{"formula": "(010) ordered PtGe0.5Si0.5 surface", "sg": "No. 11", "case": "thickness t = 3.7 Å", "xc": "DFT-LDA", "remark": "doubtful: it includes the strain energy of another functional's geometry", "surface energy [J/m²]": 1.2}
{"formula": "zinc-blende InSb", "sg": "F-43m", "case": "(110) surface, 11.5 Å film", "xc": "r²SCAN", "surface energy [J/m²]": 0.4}